First-principles data

crystal & space group & case & theory & remark & result \\
\hline
Zn2SSe & P3m1 & +3% biaxial strain in the (0001) plane & PBEsol & - & lattice constant a 4.002 Å; lattice constant c 18.74 Å; density 4.635 g/cm³; mean distance to the nearest neighbour 2.379 Å; shortest distance from Zn to its first shell of neighbours 2.324 Å; longest distance from Zn to its first shell of neighbours 2.454 Å \\
ε-Ni3N & - & - & RPBE & doubtful: it includes the strain energy of another functional's geometry & formation energy 0.11 eV per atom \\
CdZn2Se3 & P3m1 & +0.5% uniaxial strain along [11-20] & PBE & - & mean electron effective mass 0.08 electron masses \\
Na2SeO4 & Fddd & - & LDA & - & calculated band gap 3.15 eV \\
InGa5As6 & P3m1 & -3% uniaxial strain along [0001] & PBE+D3(BJ) & - & energy relative to the unstrained cell 8.793 meV/atom; uniaxial stress, positive in tension -3.977 GPa \\
NaCuSe & P4/nmm & +0.8% biaxial strain in the (110) plane & PBE & - & energy relative to the unstrained cell 0.360 meV/atom; mean in-plane stress, positive in tension 0.408 GPa \\
tetragonal HfO2 & - & +2% uniaxial strain along [001], other dimensions held & PBEsol & - & energy relative to the unstrained cell 3.870 meV/atom; uniaxial stress, positive in tension 6.001 GPa \\
ordered MnSe0.5Te0.5 & P-6m2 & +1% biaxial strain in the (11-20) plane, other dimensions held & PBE & - & mean distance to the nearest neighbour 2.746 Å; shortest distance from Te to its first shell of neighbours 2.845 Å; longest distance from Te to its first shell of neighbours 2.853 Å \\
Cd3ZnTe2Se2 & Cmm2 & +0.75% uniaxial strain along [010] & revPBE+D3 & - & mean electron effective mass 0.08 electron masses \\
MgCd3Hg3Te7 & R3m & +1% biaxial strain in the (0001) plane & PBEsol & - & volume 34.7 Å³ per atom \\
WSSe & P-3m1 & +1.5% uniaxial strain along [11-20] & PBE+D3(BJ) & - & lowest optical phonon at the zone centre (negative if imaginary) 27.08 cm⁻¹; mean electronic relative permittivity 12.44; long-wavelength refractive index (mean over directions) 3.527 \\
ordered Ga0.75Al0.25P0.875As0.125 & P3m1 & - & r2SCAN & - & formation energy -0.55 eV per atom \\